Calculated properties

According to PBEsol+D3(BJ), Hg$_2$Mg$_2$S$_3$Te (Cmmm, no. 65) has a volume of 20.4 Å³/atom.

According to AM05, Al$_2$In$_2$PSb$_3$ (R3m, no. 160) (biaxially strained by -1% in the (0001) plane) has a volume of 29.6 Å³/atom.

According to GFN1-xTB (tight binding), AlGaIn3P5 (Cm) (at a pressure of 6 GPa) has a volume of 22.6 Å³/atom.

According to GFN1-xTB (tight binding), Ga2Al3P5 (I-4m2) has a volume of 21.8 Å³/atom.

At the PET-MAD-S 1.6 (machine-learned potential) level, Al$_2$Cu$_3$O$_6$Sc (P$\bar{3}$m1, no. 164) shows a volume of 10.9 Å³/atom.

According to LDA, L10 TiGa (P4/mmm) has a volume of 14.7 Å³/atom.

At the AM05 level, HRbSe (P$\bar{1}$, no. 2) shows a volume of 30.1 Å³/atom.

According to optPBE-vdW, ClSY (Pmmn, no. 59) has a volume of 27.3 Å³/atom.

According to PBEsol+D3, CdS$_2$Te$_3$Zn$_4$ (Cm, no. 8) has a volume of 25.2 Å³/atom.

According to SCAN+rVV10, Cr2FeAl (Pmmm) (+2.4% biaxial strain in the (001) plane) (remark: doubtful) has a volume of 12.6 Å³/atom.

According to HSE, Al$_2$O$_8$PbSi$_2$ (P$\bar{3}$, no. 147) has a volume of 13.9 Å³/atom.

At the MACE-MPA-0 (machine-learned potential) level, AgBi$_3$S$_6$ (P$\bar{1}$, no. 2) shows a volume of 25.3 Å³/atom.